At the a thermal average over PBEsol's bands (fitted to HSE06's, with spin-orbit coupling) level, 1T-PtS<sub>2</sub> (space group P-3m1, No. 164) shows an electrons' conductivity mass on HSE06's bands of 0.404 mₑ.
According to optB86b-vdW, Zn<sub>2</sub>In<sub>2</sub>S<sub>5</sub> (space group R3m, No. 160) has a net magnetic moment of 0.00 μB/atom.
According to r2SCAN+rVV10, Rb<sub>2</sub>SnAs<sub>2</sub> (space group Ibam, No. 72) has a net magnetic moment of 0.00 μB/atom.
At the r²SCAN level, HfZr7 (space group Immm) shows a spread of the superconducting gap over the Fermi surface in r2SCAN of 49 %, a coherence length without defects in r2SCAN of 18 nm, a London penetration depth without defects in r2SCAN of 99 nm, a product of λ and the phonons' mean square energy in r2SCAN of 201 meV² and a logarithmic mean energy of the phonons that couple in r2SCAN of 12.7 meV.
According to r2SCAN+DMFT at 600 K with a fixed double counting, TbFe2B2 (terbium iron boride) (space group I4/mmm) (remark: 4f levels left out) has a daylight transmittance of a metal's 10 nm film by DMFT of 22 %, a paramagnet's gap in DMFT's optics of 0.0 eV, a weight of the conductivity under 0.5 eV by DMFT, as a share of the bands' of 81 %, an absorption coefficient at 5000 nm by DMFT of 33.7 per μm, a reflectance at 5000 nm by DMFT of 89 % and a solar absorptance of a flat surface by DMFT of 46.6 %.
According to HSE06, Si<sub>2</sub>Te (space group Cmcm, No. 63) has a calculated least direct gap of 0.17 eV, a density of 3.74 g/cm³ and an energy above competing phases of 68 meV/atom.
According to r2SCAN+D4, Zr2AsTe2 (space group R-3m) has a net magnetic moment of 0.00 μB/atom.
According to r²SCAN, the (112) surface plane of PrAg2Si2 (praseodymium silver silicide) (space group I4/mmm) has a surface energy of 1.17 J/m2.
According to r2SCAN+rVV10, YTlSn (space group Cmcm) has a spin polarisation of the current, negative for the minority spin of 0.00 %, a root-mean-square Fermi velocity of 6.79 10⁵ m/s, a lowest plasma frequency of any direction of 3.99 eV, a resistivity times mean free path of 15.3 10⁻¹⁶ Ω m², a resistivity times mean free path, along the best axis of 10.0 10⁻¹⁶ Ω m² and a resistivity times mean free path, along the worst axis of 21.7 10⁻¹⁶ Ω m².
According to r2SCAN+rVV10, a (114)-oriented surface of La<sub>4</sub>Cu<sub>2</sub>O (space group I4/mmm, No. 139) has a work function of 2.54 eV.
According to r2SCAN+rVV10, with independent particles, TiNb<sub>2</sub>C<sub>3</sub> (space group P-3m1, No. 164) has a film's extinction coefficient k at 248 nm of 2.36 and a film's refractive index n at 248 nm of 2.45.
At the r²SCAN level, the (101) surface of Mg2TeSe (space group P-4m2) shows a surface energy of 0.52 J/m2.